r2SCAN+rVV10 gives Cd3ZnO4 (Pmn21) a density of 6.52 g/cm³, an energy above competing phases of 89 meV/atom and a cohesive energy of 3.45 eV/atom.

r2SCAN+rVV10 predicts that Bi3Li4SbSe8 (#166) has a density of 6.17 g/cm³, an energy above competing phases of 4 meV/atom and a cohesive energy of 3.19 eV/atom.

r2SCAN gives CaGe2O5 (Pbcn) a density of 5.01 g/cm³, an energy above competing phases of 90 meV/atom and a cohesive energy of 5.20 eV/atom. Measurements on CaGe2O5 (phase not stated) find a density of 4.86 g/cm³.

LDA predicts that As2NaSn2 (#166) has a density of 5.56 g/cm³, an energy above competing phases of -24 meV/atom and a states at Fermi level of 0.32 per eV per atom.

r2SCAN predicts that BaCe2Ir5 (#166) has a density of 11.06 g/cm³, an energy above competing phases of 84 meV/atom, a cohesive energy of 6.31 eV/atom and a states at Fermi level of 1.10 per eV per atom.

r2SCAN predicts that K3O8RbSc36Zr16 (#187) has a density of 4.05 g/cm³, an energy above competing phases of 94 meV/atom, a cohesive energy of 4.81 eV/atom and a states at Fermi level of 0.64 per eV per atom.

r2SCAN predicts that Y2Ni3Si6 (P-3m1) has a density of 5.10 g/cm³, an energy above competing phases of 73 meV/atom, a cohesive energy of 5.24 eV/atom and a states at Fermi level of 0.20 per eV per atom.

r2SCAN gives NaHf2Al7Si (P4/nmm) a density of 5.04 g/cm³, an energy above competing phases of 79 meV/atom, a cohesive energy of 4.25 eV/atom and a states at Fermi level of 0.42 per eV per atom.

r2SCAN predicts that NNa2Pd2 (#123) has a density of 5.76 g/cm³, an energy above competing phases of 164 meV/atom, a cohesive energy of 3.02 eV/atom and a states at Fermi level of 0.44 per eV per atom.

r2SCAN0 gives NiAl16Hf7O40 (P1) a density of 5.63 g/cm³ and an energy above competing phases of 136 meV/atom.

r2SCAN+rVV10 gives Ga32MoSb16Sn7Te8 (#111) a density of 5.50 g/cm³, an energy above competing phases of 90 meV/atom, a cohesive energy of 3.13 eV/atom and a states at Fermi level of 0.00 per eV per atom.

r2SCAN+rVV10 gives GeNb2S4 (#51) a density of 4.88 g/cm³, an energy above competing phases of 49 meV/atom, a cohesive energy of 5.31 eV/atom and a states at Fermi level of 0.02 per eV per atom.

r2SCAN gives O20SbTi6Zr3 (#1) a density of 5.10 g/cm³, an energy above competing phases of 22 meV/atom and a cohesive energy of 6.73 eV/atom.

r2SCAN+rVV10 gives KO12Sb2Tl3V2 (#6) a density of 5.96 g/cm³ and a cohesive energy of 4.75 eV/atom.

r2SCAN+rVV10 gives AlHf2N MAX phase a density of 10.65 g/cm³, an energy above competing phases of 37 meV/atom, a cohesive energy of 6.69 eV/atom and a states at Fermi level of 0.32 per eV per atom.

r2SCAN gives Ba3Cl2O5Sc2 (#139) a density of 4.96 g/cm³, an energy above competing phases of -16 meV/atom and a cohesive energy of 5.95 eV/atom.

r2SCAN predicts that AlGa2Ta (#119) has a density of 9.28 g/cm³, an energy above competing phases of -13 meV/atom, a cohesive energy of 4.60 eV/atom and a states at Fermi level of 0.14 per eV per atom.

r2SCAN predicts that Al2C3N6 (#44) has a density of 1.15 g/cm³ and a cohesive energy of 5.79 eV/atom.

r2SCAN gives CaN27Nb6Zr20 (#166) a density of 7.30 g/cm³, an energy above competing phases of 64 meV/atom, a cohesive energy of 6.99 eV/atom and a states at Fermi level of 0.32 per eV per atom.

r2SCAN gives HfMgRu3Ti (#156) a density of 10.03 g/cm³, an energy above competing phases of 72 meV/atom, a cohesive energy of 5.81 eV/atom and a states at Fermi level of 0.66 per eV per atom.

r2SCAN predicts that Ce3La6N10 (#8) has a density of 6.95 g/cm³, an energy above competing phases of -6 meV/atom and a cohesive energy of 5.94 eV/atom.

optB86b-vdW gives As4Cs4Li3Ta (#121) a density of 4.93 g/cm³ and an energy above competing phases of -68 meV/atom.

r2SCANh gives Ba2Ge2Mg (#127) a density of 4.73 g/cm³ and an energy above competing phases of 208 meV/atom.

r2SCAN predicts that Co3Fe2Ga (#164) has a density of 8.68 g/cm³, an energy above competing phases of -5 meV/atom, a cohesive energy of 4.64 eV/atom and a states at Fermi level of 0.19 per eV per atom.

r2SCAN gives AlPtY (#62) a density of 8.78 g/cm³, an energy above competing phases of -71 meV/atom, a cohesive energy of 5.71 eV/atom and a states at Fermi level of 0.48 per eV per atom.

r2SCAN gives O17Si9 (#71) a density of 1.87 g/cm³, an energy above competing phases of 45 meV/atom and a cohesive energy of 6.39 eV/atom.

PBEsol predicts that Cu12Li2Ni2Te15 (#6) has a density of 6.88 g/cm³, an energy above competing phases of 113 meV/atom and a states at Fermi level of 0.58 per eV per atom.

HSE06 gives aluminum telluride (Al2Te3) (#36) a density of 4.43 g/cm³ and an energy above competing phases of 31 meV/atom. When Al2Te3 (defect wurtzite) is measured, the density is 4.5 g/cm³.

r2SCAN gives Cu3LiSe4Si (#62) a density of 5.21 g/cm³, an energy above competing phases of 46 meV/atom and a cohesive energy of 3.60 eV/atom.

r2SCAN predicts that Cu2Au7 (P-31m) has a density of 16.96 g/cm³, an energy above competing phases of 27 meV/atom, a cohesive energy of 3.53 eV/atom and a states at Fermi level of 0.27 per eV per atom.

r2SCAN gives CaGdTl2 (#38) a density of 8.57 g/cm³, an energy above competing phases of 56 meV/atom, a cohesive energy of 3.02 eV/atom and a states at Fermi level of 0.50 per eV per atom.

r2SCAN+U+rVV10 gives pyrochroite Mn(OH)2 (P-3m1) a density of 3.38 g/cm³ and an energy above competing phases of -24 meV/atom. Experiment gives Mn(OH)2 (P-3m1) a density of 3.26 g/cm³ (298 K).